DFT results

crystal; space group; case; functional; remark; result
Ti5Mo; P-1; -; PET-MAD-S 1.6 (machine-learned potential); -; atomic volume 16.9 Å³ per atom
PdAu4Ag3; -; (100) film, about 10 Å thick ({110} on the underlying tetragonal axes), with Cd for the outermost Ag; DFT (r2SCAN); doubtful; density of states N(E) averaged over approximately EF ± 0.2 eV 0.277 states/eV per atom
monoclinic Cd2Zn4S5Se; Pm; Bi atom occupying a Cd lattice site (next to 4 S), 1 in every 4 substituted; DD-RSH-CAM; doubtful; calculated maximum gap around the Fermi energy 0.906 eV
orthorhombic FeCo3Pd3(100) surface; Imm2; 6.6 Å thick film; hybrid DFT (HSE06); doubtful: it includes the strain energy of another functional's geometry; surface energy 1.67 J m⁻²
WMo9; P4/mmm; (110) surface, 6.6 Å film; DFT (r2SCAN); doubtful; density of states N(E) averaged over approximately EF ± 0.2 eV 0.757 states/eV per atom
ZrMoGe; Pnma; -; r2SCAN+rVV10; -; density of states N(E) averaged over approximately EF ± 0.4 eV 0.437 states/eV per atom
L21 TiCu2In; -; neutral Cu-site vacancy, 32-atom supercell, elemental reference states; DFT-PBEsol; -; E_form 0.51 eV
RuIr7; Fm-3m; neutral Ru-on-Ir antisite (next to 12 Ir), 32-atom cell; LAK; -; density of states N(E) averaged over approximately EF ± 0.4 eV 0.901 states/eV per atom
cubic Ba2GaSn6; Fm-3m; -; DFT-PBEsol; doubtful; density of states N(E) averaged over approximately EF ± 0.2 eV 0.448 states/eV per atom
rhombohedral Ba3SiS2O3; R3m; -; hybrid DFT (HSE06); -; calculated Eg 4.22 eV
Ca2ScO3; -; film, in (001) orientation,, roughly 10 Å in thickness, a {110} face of the cubic parent, outermost calcium substituted with strontium; vdW-DF-cx; -; density of states N(E) averaged over approximately EF ± 0.2 eV 0.257 states/eV per atom
trigonal Si5C3; P3m1; neutral Si-site vacancy (site 3 of 5), cell size N_atoms = 32; rMS-RPBEl; -; density of states N(E) averaged over approximately EF ± 0.4 eV 0.102 states/eV per atom
ZrTiSi4; P-1; (010) surface, 15.1 Å film; WC; -; electron work function 3.63 eV
tetragonal PdNi4Cu4(001) surface; I4/mmm; 5.3 Å thick film; HSEsol; -; "density of states N(E) averaged over approximately EF ± 0.2 eV 0.232 states/eV per atom; spin polarisation near the Fermi level -2.04 %; largest local spin magnetic moment μ_spin 0.983 μB"
monoclinic Pd5Al2(001) surface; C2/c; 7.1 Å thick film; hybrid DFT (HSE06); -; density of states N(E) averaged over approximately EF ± 0.2 eV 0.281 states/eV per atom
orthorhombic ordered Mg0.5Zn0.5O; Pmc2_1; P atom occupying an O lattice site (next to 3 Mg and 1 Zn), 1 in every 16 substituted; MS-PBEl; doubtful: it includes the strain energy of another functional's geometry; energy of substitution 6.59 eV
SnPSe3; Pc; Ge substituting for P (site 1 of 2), 1 in 8; PET-MAD-S 1.6 (machine-learned potential); -; energy of substitution -0.04 eV
monoclinic NaScGe2O6(001) surface; C2/c; 5.3 Å thick film; DFT (LDA); -; calculated Eg 2.26 eV
orthorhombic Sr2Pt2SiGe5; Amm2; -; DFT-PBEsol; -; heat of formation -0.68 eV per atom
SrFeO2Cl; C2/m; -; hybrid DFT (HSE06); not the ground state; shortest interatomic contact 1.880 Å
orthorhombic Co3Ni3Si4; Pmm2; neutral Ni-site vacancy (next to 2 Co, 3 Ni and 6 Si), 30-atom supercell, elemental reference states; DFT (r2SCAN); -; E_form 1.59 eV
trigonal TlCoBiCl6; P312; -; DFT (r2SCAN); -; largest local spin magnetic moment μ_spin 2.649 μB
tetragonal Ag2HgI4; I-4; neutral Hg-on-Ag antisite defect (site 1 of 2), cell size N_atoms = 35; r2SCAN+D4; -; "cell spin magnetic moment 0.999 μB; largest local spin magnetic moment μ_spin 0.336 μB"
monoclinic Fe2Pt2PdNi(010) surface; Cm; 3.8 Å thick film; DFT (r2SCAN); -; "density of states N(E) averaged over approximately EF ± 0.2 eV 0.716 states/eV per atom; spin polarisation near the Fermi level -54.81 %; largest local spin magnetic moment μ_spin 3.546 μB"
tetragonal Fe4CoAl5; P4/mmm; neutral Al-site vacancy (site 2 of 3), cell size N_atoms = 40; PBEsol+DMFT; -; "largest screened d-shell local moment in the paramagnetic phase 1.155 μB; largest instantaneous d-shell moment m_inst 1.991 μB"
YZrCo2; P4/mmm; -; DFT-PBEsol; -; "density of states N(E) averaged over approximately EF ± 0.4 eV 0.835 states/eV per atom; spin polarisation near the Fermi level -4.21 %; largest local spin magnetic moment μ_spin 0.514 μB"
tetragonal ZnAl3(110) surface; P4/mmm; 8.0 Å thick film; WC; -; density of states N(E) averaged over approximately EF ± 0.2 eV 0.435 states/eV per atom
Ru2CoCu; P-6m2; (11-20) surface, 7.8 Å film; hybrid DFT (HSE06); doubtful; electron work function 4.16 eV
monoclinic Fe2Co3Ni2(100) surface; C2/m; 7.7 Å thick film; DFT (r2SCAN); -; calculated Eg 0.00 eV
monoclinic Y2Se3(010) surface; C2/c; 6.0 Å thick film; WC; -; electron affinity (EA) 3.13 eV
monoclinic Ag2HgSnS3Te; Cm; -; hybrid DFT (HSE06); -; "calculated maximum gap around the Fermi energy 0.701 eV; calculated ε(lowest unoccupied) − ε(highest occupied) 0.701 eV"
Nb3Br8; -; neutral Br-site vacancy (site 2 of 4) in a sheet, cell size N_atoms = 33; DFT (r2SCAN); doubtful; electron work function 4.54 eV